Computed values

Within DFT (PBE), tetragonal CoNiAl₂ (P4/mmm) (remark: doubtful: it includes the strain energy of another functional's geometry) is found to have a mixing enthalpy with respect to Pm3̄m NiAl and Pm3̄m CoAl of 17.79 meV atom⁻¹. cubic Co₃NiAl₄ (Im3̄m) was studied in DFT (r2SCAN) (remark: doubtful: it includes the strain energy of another functional's geometry), where its mixing enthalpy with respect to Pm3̄m NiAl and Pm3̄m CoAl equals 0.264 meV atom⁻¹.